Computed values

## V2MoGe (P4_2/mmc, no. 131)
r2SCAN results
mean imaginary part of the interband dielectric function from 800 to 2500 nm: 55

## LaIrAl (Pbcm, no. 57)
r2SCAN results
mean imaginary part of the interband dielectric function from 800 to 2500 nm: 24

## Nb5N6 (P63/mcm)
r2SCAN results
mean imaginary part of the interband dielectric function from 800 to 2500 nm: 18

## lanthanum cobalt oxyphosphide (P4/nmm, no. 129)
r2SCAN results
mean imaginary part of the interband dielectric function from 800 to 2500 nm: 4.3

## Sc2RhSi2 (P4/mbm)
r2SCAN results
mean imaginary part of the interband dielectric function from 800 to 2500 nm: 20

## CaRuGe2 (P2_1/m, no. 11)
r2SCAN results
mean imaginary part of the interband dielectric function from 800 to 2500 nm: 23

## Sr2ScNi3As4 (P-4m2)
r2SCAN results
mean imaginary part of the interband dielectric function from 800 to 2500 nm: 16

## La3Zn3Ga2 (Cmcm, no. 63)
r2SCAN results
mean imaginary part of the interband dielectric function from 800 to 2500 nm: 39

## Ag2Au3Zn3 (Immm)
r2SCAN results
mean imaginary part of the interband dielectric function from 800 to 2500 nm: 27

## Ti3TaTe8 (R-3m, no. 166)
r2SCAN+rVV10 results
mean imaginary part of the interband dielectric function from 800 to 2500 nm: 16

## Ag4Au3In (C2/m)
r2SCAN results
mean imaginary part of the interband dielectric function from 800 to 2500 nm: 30

## Ru2ZrGa (P4/mmm)
r2SCAN results
mean imaginary part of the interband dielectric function from 800 to 2500 nm: 15